compound & symmetry & method & calculated E$_{gap}$ [eV] \\
\hline
triclinic InGeTaS$_5$ & #2 & HSE & 0.78 \\
rhombohedral Fe$_3$Sb$_4$O$_6$F$_6$ & #160 & HSE & 1.84 \\